First-principles data

Task: estimate the r²SCAN+U result for orthorhombic strontium cobalt iron oxide (Sr₄CoFeO₈) (space group Cmmm, orthorhombic).
Answer: magnetization 0.44 T

Q: What does r2SCAN give for rhombohedral Ba-Pd-Ag-In compound BaPdAg₂In₄ (space group R-3m, rhombohedral)?
A: The Ba-5d N(EF) per eV per Ba atom is 0.56, the Pd-4d N(EF) per eV per Pd atom is 0.21, the Ag-4d N(EF) per eV per Ag atom is 0.060, the In-5s N(EF) per eV per In atom is 0.051 and the In-5p N(EF) per eV per In atom is 0.46.